Computed values

1. SiH(CH3)3* → Si(CH3)3* + H* on Mo(110) already carrying 8.0 × 10¹⁴ Cl adatoms/cm², 1.12 nm² cell: RPBE//rev-vdW-DF2 (remark: the layer rearranges into a higher form than its reference, and a lower one may exist) energy of the transition state relative to the gas-phase reactant 1.91 eV
2. reaction Ru(chd)(CO)3* → Ru(chd)(CO)2* + CO* on Al-terminated RuAl(100) precovered with 14.9 Al per nm², 1.61 nm² cell, chd: 1,3-cyclohexadiene: RPBE//rev-vdW-DF2 (remark: the saddle has no imaginary mode on a rigid slab; the layer is metastable) energy of the transition state relative to the gas-phase reactant 1.27 eV
3. cyclo[CH(CH2CH3)CH2CH2CH2CH2](ads) → cyclo[C(CH2CH3)CH2CH2CH2CH2](ads) + H(ads) over Al-terminated Ni2Al3 (10-11): RPBE//rev-vdW-DF2 energy of the transition state relative to the gas-phase reactant 2.13 eV
4. N2H4* → NH2NH* + H* on Ir(211) already carrying 12.8 × 10¹⁴ F adatoms/cm², 1.09 nm² cell: optB88-vdW//rev-vdW-DF2 (remark: the same calculation in rev-vdW-DF2 missed its lab check on clean surfaces' barriers; any barrier to entering the layer is left out) energy of the transition state relative to the gas-phase reactant -1.78 eV
5. the reaction HCOOH* → CHOH* + O* on Ru(10-15) precovered with 1.8 (Cp) per nm², 1.69 nm² cell: optB88-vdW//rev-vdW-DF2 (remark: the same calculation in rev-vdW-DF2 missed its lab check on clean surfaces' barriers; any barrier to entering the layer is left out) energy of the transition state relative to the gas-phase reactant -0.43 eV
6. reaction Rh(C2H4)2(acac)* → Rh(C2H4)2* + acac* on Rh(111) precovered with 10.2 O per nm², 1.57 nm² cell, acac: acetylacetonate: RPBE//rev-vdW-DF2 energy of the transition state relative to the gas-phase reactant 2.31 eV
7. decomposition of Si3H8* to SiH3SiH2SiH2* + H* over Ni/Si-terminated NiSi(111) in the presence of coadsorbed CH2CHCH2 (1.7 nm⁻²), 1.16 nm² cell: optB88-vdW//rev-vdW-DF2 (remark: the same calculation in rev-vdW-DF2 missed its lab check on clean surfaces' barriers; the saddle has no imaginary mode on a rigid slab; any barrier to entering the layer is left out; the saddle is mainly another motion than the bond's breaking) energy of the transition state relative to the gas-phase reactant -0.60 eV
8. reaction AlH3(N(CH3)3)* → AlH2(N(CH3)3)* + H* on Al-terminated Al3Ti(110) precovered with 15.0 F per nm², 1.4 nm² cell: optB88-vdW//rev-vdW-DF2 (remark: the same calculation in rev-vdW-DF2 missed its lab check on clean surfaces' barriers; the layer has a lower arrangement that the search missed; the barrier may be far too high, as the path may not begin at the reactant's lowest pose; the surface itself rearranges; counts from the reactant's rearranged layer; the top may be too high, as its layer is in a higher form than the reactant's; may include a further rebuilding of the surface; any barrier to entering the layer is left out) energy of the transition state relative to the gas-phase reactant -0.06 eV
9. H elimination from adsorbed SiH2I2 to adsorbed SiHI2 on Si-terminated PtSi(011) (lattice axes b < a < c) carrying 5.1 F/nm², 1.58 nm² cell: r²SCAN+rVV10//rev-vdW-DF2 (remark: the same calculation in rev-vdW-DF2 missed its lab check on clean surfaces' barriers; any barrier to entering the layer is left out) energy of the transition state relative to the gas-phase reactant -0.09 eV
10. surface reaction Co(CO)3(NO)(ads) → Co(CO)3(ads) + NO(ads) on Co/Si-terminated CoSi(100) with preadsorbed Si at a coverage of 13.7 nm⁻², 1.17 nm² cell: optB88-vdW//rev-vdW-DF2 (remark: the same calculation in rev-vdW-DF2 missed its lab check on clean surfaces' barriers; the surface itself rearranges) energy of the transition state relative to the gas-phase reactant -1.61 eV
11. the reaction SiH4* → SiH3* + H* on Si-terminated C54-TiSi2(111) precovered with 15.4 F per nm², 1.36 nm² cell: r²SCAN+rVV10//rev-vdW-DF2 (remark: the same calculation in rev-vdW-DF2 missed its lab check on clean surfaces' barriers; the layer has a lower arrangement that the search missed; the surface itself rearranges; counts from the reactant's rearranged layer; may include a further rebuilding of the surface; the barrier may be too low, as DFT didn't follow the whole path) energy of the transition state relative to the gas-phase reactant 1.05 eV